Compound	Case	Functional	Remark	Result
bare Pt(111)	one impact of a neutral 6.8 eV Xe atom, incident at 30° from the normal, on a line that passes 1.24 Å from Pt at the top and 1.32 Å from Pt at the top, slab at 0 K, depths below the host's highest atom, negative above it	r2SCAN molecular dynamics	one trajectory, not a mean	kinetic energy of the slab (at 122.3 fs) 2.03 eV; kinetic energy of the slab (at 152.3 fs) 1.38 eV; kinetic energy of the slab (at 210.4 fs) 1.24 eV; kinetic energy of the slab (at 239.1 fs) 1.41 eV; kinetic energy of the slab (at 267.8 fs) 1.42 eV; kinetic energy of the slab (at 325.5 fs) 1.65 eV
chlorine-terminated silicon (100) in the 2×1 reconstruction (one Cl at each end of every dimer)	one impact of a neutral 25 eV Ar atom, incident along the normal, on a line that passes 1.91 Å from Si 1.2 Å below the top and 0.14 Å from Si 2.5 Å below the top, slab at 0 K, depths below the host's highest atom, negative above it	r2SCAN molecular dynamics	one trajectory, not a mean	kinetic energy of the slab (at 37.3 fs) 0.35 eV; kinetic energy of the slab (at 43.4 fs) 0.43 eV; kinetic energy of the slab (at 57.3 fs) 5.86 eV; kinetic energy of the slab (at 103.3 fs) 7.20 eV; kinetic energy of the slab (at 269.2 fs) 6.09 eV; kinetic energy of the slab (at 389.2 fs) 4.54 eV
bare W(110) surface	one impact of a neutral 5 eV H atom, normal impact on a slab at 0 K, aimed 0.1 Å away from the topmost W, with a top W atom 0.10 Å off the incident axis and another W, 2.1 Å deep, 1.48 Å off it, signed depth from the topmost host atom, negative outward	r2SCAN molecular dynamics	one trajectory, not a mean; leaves out the loss to the electrons, which may be larger	kinetic energy of the slab (at 10.5 fs) 0.09 eV; kinetic energy of the slab (at 50.5 fs) 0.03 eV